Calculated properties

Compound; Symmetry; System; Method; Remark; Result
Ti_Hf in the TiN(001)–m-HfO₂(010)–TiN(001) capacitor stack with 3.7 surplus O per nm²; -; monoclinic HfO₂ region, 10.6 Å away from the last atomic plane of the electrode at interface 2, bonded to 7×O, 9.4×10¹³ cm⁻²; HSE06; "one site in one model; a hybrid's energy for a metal is a doubtful reference; not checked against measurements"; formation energy at the electrode's Fermi level (against hcp Ti and hcp Hf) 1.71 eV
tin-doped 4H-SiC (P6_3mc) containing 3.0×10²¹ cm⁻³ of substitutional Sn_C (6.25% of that sublattice); -; periodic supercell, dopant charge state q = 0, h site next to 4 Si, undoped r2SCAN cell parameters, site point group 3m, SOC not included; HSE06 on r²SCAN geometries; "not checked against measurements; another form is close in energy, and other methods may prefer it; the doped cell is a semimetal"; "doping-induced shift of the lowest sublevel of the split valence band edge -0.342 eV; lowest-sublevel spectral weight of the split valence band edge Ev 70 %; valence band edge shift due to doping (second split component from the bottom) 2.978 eV; spectral weight carried by the second-lowest component of the split valence band maximum 8 %; shift on doping of the third-lowest level into which the valence band edge splits 3.602 eV; spectral weight of the third-lowest level into which the valence band edge splits 7 %"
NiSi; Pnma; unsupported nanowire of diameter 0.43 nm with its axis along [010], made, modeled as a periodic Ni₂Si₂ cell of 4 atoms; RPBE on rescaled r²SCAN geometries; -; N(EF) (with broadening, EF within the gap) 0.0234 states/(eV atom)
isolated Ru adatom on the bare NiAl(110) surface; -; -; rev-vdW-DF2; the same calculation in r2SCAN+rVV10 missed its lab check on metal adatoms; adatom binding energy relative to the free atom (negative = bound) -4.798 eV
β-N₄Si₃; -; Y-for-Si substitution (YSi), charge -2, spin 1/2, about Cs symmetry, nucleus: Si with 4 N at 1.72 to 1.73 Å, 7.39 Å from the atom with the most spin; HSE06; "this charge is never the stable one; the isotropic part lacks core polarization"; "isotropic HFCC of ²⁹Si -10.2 MHz; axial spin-dipolar term b of the ²⁹Si A-tensor (A∥ = a_iso + 2b) -0.55 MHz"
16-formula-unit anatase TiO₂ cell containing 1 substitutional Sc_Ti and 1 interstitial H_i; -; most stable of the arrangements considered, mechanically free, symmetry Pm; r²SCAN+rVV10; not checked against measurements; "smallest unit cell dimension 3.785 Å; intermediate lattice parameter 3.794 Å; longest cell parameter 9.590 Å; volume per formula unit 34.43 Å³; maximum atomic displacement from ideal positions 0.47 Å"
amorphous multicomponent oxide with In, Ga and Zn cations in a mole ratio of 5:1:6; -; O atom (bonded to 1 Ga and 3 Zn at 1.87 to 2.14 Å), undefected host, quenched structure no. 3; r²SCAN; "such values missed their lab check; a learned potential made the glass; the sign means little, as η is near 1"; "¹⁷O quadrupolar coupling constant C_Q 4.50 MHz; quadrupolar asymmetry 0.96"
gas-phase dissociation GeH2(py) → GeH(py) + H; -; py: pyridine; ωB97M-V//ωB97X-D3(BJ); not checked against measurements; bond dissociation energy (BDE) at 0 K 2.93 eV
amorphous In-Ga-Zn oxide (In:Ga:Zn = 3:1:2); -; "Ga atom (bonded to 5 O; 3.58 Å from the defect) at an O vacancy (charge 0; the missing O was bonded to 1 In, 1 Ga and 2 Zn; nearest metals In at 1.4 Å, Zn at 1.8 Å, Zn at 2.6 Å, Ga at 3.0 Å and Ga at 3.6 Å)"; HSE06 on r²SCAN geometries; "such values missed their lab check; a learned potential made the glass"; C_Q(⁷¹Ga) -12.9 MHz
Y2Ni2In; Cmmm; r2SCAN structure, axes c < a < b; r²SCAN + Boltzmann transport with a constant mean free path; "this method missed its lab check; a component's sign depends on the scattering that is assumed; the bands' parts of the mean Hall coefficient nearly cancel, so unequal scattering could change even its sign; so anisotropic that a polycrystal's value can lie far from the mean"; "ordinary RH at 295 K (H ∥ a, low-field limit, negative if electron-like) -2.80 ×10⁻¹⁰ m³/C; initial slope dρ_H/dB of the ordinary Hall resistivity for B ∥ b at 295 K (negative if electron-like) 0.271 ×10⁻¹⁰ m³/C; low-field ordinary Hall coefficient RH at 295 K for B ∥ c 0.422 ×10⁻¹⁰ m³/C; directional mean of the ordinary Hall coefficient for ωcτ ≪ 1 at 295 K (RH < 0 for electrons) -0.702 ×10⁻¹⁰ m³/C"
F-43m SiGe containing 7.3×10²⁰ cm⁻³ of P_Ge defects (3.12% of Ge sites); -; periodically doped ordered alloy, neutral impurities, r2SCAN cell parameters from before doping; r²SCAN; not checked against measurements; SOC-induced change in EF − E_CBM (undoped host, rigid-band approximation, same electron concentration) 0.000 eV
interfacial B in Mo(110)/bcc Ta(110) matched in a coincidence cell; -; one impurity atom per 0.63 nm², near-coincidence match of 9:8 surface cells, in-plane rotation 19.5°, misfit accommodated by straining the tantalum 1.1% and 1.1%; RPBE; "the same calculation in r2SCAN missed its lab check; an idealized interface, with no sites tried inside the Ta; an atom of the conductor has entered the other material"; Δ(2γ_int) per solute atom in the Rice-Wang model, solute on the Mo fracture surface (negative = embrittling) -0.58 eV
8-formula-unit SrTiO₃ perovskite supercell with 1 Zn substituted for Ti and 2 La for Sr; -; zero-stress geometry in P1, lowest-energy atomic arrangement found, axes chosen so that apc ≤ bpc ≤ cpc; r²SCAN+rVV10; not checked against measurements; "unit-cell edge length a 3.899 Å; lattice parameter b 3.901 Å; c 3.927 Å; volume per formula unit 59.73 Å³; mean bridging-anion bond angle between neighbouring octahedra 166.9 °; maximum lattice angle deviation from 90° 0.2 °"
gaseous NH3; -; -; PBE0-D3(BJ); -; "total dipole moment 1.52 D; energy of the highest occupied molecular orbital -7.71 eV; computed HOMO/LUMO gap, ΔEH-L 7.44 eV; ZPE 90.6 kJ/mol; molar entropy under standard conditions of pressure, 298 K 192 J/(mol K); harmonic frequency of the mode with the highest IR intensity 1034 cm^-1"
Σ7 (321)[-111] symmetric tilt grain boundary in bcc W; -; bicrystal model of 60 sites under tension normal to the boundary plane, in-plane strain held at zero, 0 K, min. width 5.5 Å, boundary-to-boundary distance 13 Å, 450 eV basis cutoff; PBEsol; "not checked against measurements; usually a few % past an instability"; ideal strength in tension, taken as the highest normal stress 33.1 GPa
gaseous IrOF4; -; name: tetrafluorooxoiridium; PBE0-D3(BJ)//ωB97X-D3(BJ); not checked against measurements; "VIE 11.89 eV; adiabatic ionisation energy 11.39 eV; vertical EA 3.72 eV; EA (adiabatic) 4.43 eV; E(neutral) − E(anion) at the anion's equilibrium geometry 4.87 eV"
SiO₂(0001) (α-quartz) with a surface hydroxyl density of 9.7 nm⁻² in the form of geminal silanols; -; etch step (*O)2SiF2 + HF(g) → (*O)SiF3 + *OH (HF breaking the Si-O back bond), lateral cell area of 1.44 nm²; RPBE//r²SCAN+rVV10; "r2SCAN+rVV10 missed its lab check on barriers; a higher saddle may lie on the way"; "E(TS) − E(adsorbed state) 1.62 eV; transition state energy with respect to the separated reactants 1.26 eV; reverse barrier 0.98 eV"
gas-phase dissociation CoCl2(tmeda) → CoCl2 + tmeda; -; tmeda: tetramethylethylenediamine; B2GP-PLYP-D3(BJ)//ωB97X-D3(BJ); not checked against measurements; bond dissociation energy (BDE) at 0 K 2.40 eV
HfO₂ in the polar orthorhombic Pca2_1 structure with Al replacing 6.25% and Ti replacing 3.12% of the cations, charge-balanced by vacancies on 1.56% of the O sites; -; fully relaxed, one Hf₂₉Al₂TiO₆₃ special quasirandom structure (SQS), single-domain, x_1 along the long axis and x_3 along P, with P referenced to fluorite; r²SCAN; not checked against measurements; "elastic constant C11 278 GPa; elastic constant C22 392 GPa; elastic constant C33 399 GPa; elastic constant C23 130 GPa; elastic constant C13 80 GPa; elastic constant C12 113 GPa"
CH₃C(O)OOH + GeH₂(OH)(GeH₃) → CH₃COOH + GeH₂(OH)(OGeH₃) (in water); -; in pure water, 1 M undissociated molecules, continuum solvation only; r²SCAN-D4/SMD//B3LYP-D4; checked against only a few measurements; reaction free energy at 25 °C -358.2 kJ/mol
•Si≡C_3 centre near the polar-face 4H-SiC/SiO₂ interface; -; 0.8 Å into the 4H-SiC from interface 1, the Si face, (0001), of 4H-SiC against SiO2, total charge +1, reaction: Si-H → bare Si + H in a nearby bond; r²SCAN; "one path at one site in one model; a route with other bond changes is lower; an end point may not be fully relaxed; the same calculation in HSE06 missed its lab check"; energy of the transition state relative to the neutral passivated site alone and a hole at the valence edge of 4H-SiC 2.45 eV
rutile GeO₂; P4₂/mnm; P-for-Ge substitution (PGe), defect charge +1, conc. 1E20 cm-3, w/o free-carrier scattering, directional avg.; HSE06 (partly with r²SCAN force constants) + T-matrix and Boltzmann transport; "the same calculation in r2SCAN missed its lab check on dopants that give free carriers; the defect's scattering is probably a little low"; "lattice thermal conductivity reduction at 300 K 12 %; increase in inverse thermal conductivity at 300 K 2.6 m K/kW"
C; Fd-3m; interstitial Mn, with the pure elements as reservoirs; HSE06; "a lower state may be missing; a hybrid suits this metal reservoir poorly; not checked against measurements"; "ΔHf (EF = E_VBM + Eg/2) 15.40 eV; defect charge state q (EF at midgap) 0.00 e; formation energy in the +1 charge state with the Fermi level at the valence band maximum 13.58 eV; formation energy in the 0 charge state with the Fermi level at the valence band maximum 15.40 eV; formation energy in the -1 charge state with the Fermi level at the valence band maximum 18.80 eV; formation energy in the -2 charge state with the Fermi level at the valence band maximum 24.07 eV"
decomposition of adsorbed Si(CH₃)₂(OC(CF₃)(CHC(CF₃)(O))) to adsorbed Si(CH₃)(OC(CF₃)(CHC(CF₃)(O))) and adsorbed CH₃ on Ir(111); -; -; harmonic transition-state theory on rev-vdW-DF2; this method missed its lab check on barriers; "200 °C forward rate constant, log10(k/s⁻¹) 8.3; 300 °C forward rate constant, log10(k/s⁻¹) 9.0; 400 °C forward rate constant, log10(k/s⁻¹) 9.4; lg(k_rev/s⁻¹) at 300 °C, site-normalised, unit coverages 4.7"